{"formula": "K2Sn4SeS7", "sg": "P1, triclinic", "case": "(010) plane strained biaxially by +3%", "xc": "PET-OMAD-S (machine-learned potential)", "strain energy Es [meV/atom]": 6.014, "average in-plane stress (tensile positive) [GPa]": 0.955}
{"formula": "Sr3Hg2P4", "sg": "C2/m", "case": "+3% biaxial strain in the (010) plane, other dimensions held", "xc": "PET-OMat-S (machine-learned potential)", "strain energy Es [meV/atom]": 14.07, "average in-plane stress (tensile positive) [GPa]": 2.752}